Simulation summary

Crystal	Symmetry	Case	Theory	Distance from As to N (the 3 nearest N) [Å]	Stretching force constant between As and N (the 3 nearest N) [eV/Å²]	Distance from As to N (the 4th nearest N) [Å]	Stretching force constant between As and N (the 4th nearest N) [eV/Å²]
BN	F-43m	As on B's site, charge +1, 1 unpaired electron	r2SCAN	1.78	19.2	1.83	14.8